Simulation summary

r2SCAN+D3(BJ) gives monoclinic SSnTe [P2<sub>1</sub>/c] an E<sub>f</sub> of -0.29 eV/atom.
r2SCAN predicts that AuInSn [F-43m] has a unit-cell parameter a of 6.638 Å, a mass density of 9.776 g/cc, an average nearest-neighbor distance of 2.874 Å and a min. NN distance for Au of 2.874 Å.